Calculated properties

crystal  case  method  remark  ⁶⁷Zn quadrupole coupling constant (C_Q) [MHz]
amorphous InGaZnO4 of low density (5.24 g/cm³)  Zn atom (bonded to 4 O; 4.00 Å from the defect) at an O vacancy (charge 0; the missing O was bonded to 1 In, 1 Ga and 1 Zn; nearest metals Zn at 1.6 Å, Ga at 1.8 Å, In at 2.5 Å, Zn at 2.6 Å and In at 3.1 Å)  LAK on r2SCAN geometries  such values missed their lab check; a learned potential made the glass; the sign means little, as η is near 1  -23.2